First-principles data

We ran PBE0 on Hf2TiSiO8 [P2, no. 3] (remark: doubtful: it includes the strain energy of another functional's geometry) and found that its ΔH_mix relative to HfTiO4 (P2/c) and HfSiO4 (P2/c) is -1.738 meV/atom.